DFT results

When triclinic Sc2W2BC2 (space group No. 1) ((001)-plane biaxial strain: -0.8%) is calculated with HSE, the DOS within ~0.4 eV of EF is 0.318 states/eV per atom, the E(ε) − E(0) is 2.281 meV/atom and the mean in-plane stress σ∥ (positive = tensile) is -3.469 GPa.
We ran revTPSS on trigonal Ru5Ni2Si2Ge2 (space group No. 156) and found that its DOS within ~0.4 eV of EF is 0.771 states/eV per atom.
When tetragonal AgIn5 (space group No. 140) is calculated with r2SCAN-L (remark: doubtful), the DOS within ~0.4 eV of EF is 0.383 states/eV per atom.
We ran SG4 on trigonal Pt3AgCu4In4 (space group No. 156) and found that its DOS within ~0.4 eV of EF is 0.327 states/eV per atom.